First-principles data

The removal of one surface atom as SiF(g) on mixed Cl/F-terminated Si(111), made from the one-Cl-per-top-Si-atom surface by replacing 5.2 Cl per nm² with F (1.15 nm² cell) was studied in rev-vdW-DF2//r²SCAN+rVV10 (remark: not checked against measurements; an upper bound), where its E_removal (easiest site found, any ligands from the surface) equals 5.50 eV.